Calculated properties

Calculations on Pt on Ga's site in wurtzite GaN (P63mc) (charge 0, spin 3/2, about C3v symmetry, nucleus: Ga with 4 N at 1.95 to 1.96 Å, 5.17 Å from the atom with the most spin) with DD-PBE0 on HSE06 geometries yield a quadrupole coupling eQVzz/h of ⁶⁹Ga of 3.23 MHz and a net spin on the atom (in its Voronoi cell) of 0.001 electrons.
With r2SCAN on HSE06 geometries, we obtain for an As-for-O substitution in beta-Ga$_2$O$_3$ (No. 12) (charge +2, spin 1/2, on the O site with 3 Ga at a mean 1.91 Å, about C1 symmetry, nucleus: Ga with 4 O at 1.82 to 1.89 Å, 3.06 Å from the atom with the most spin) (remark: this charge is never the stable one) a quadrupole coupling eQVzz/h of ⁶⁹Ga of 14.9 MHz and a net spin on the atom (in its Voronoi cell) of 0.003 electrons.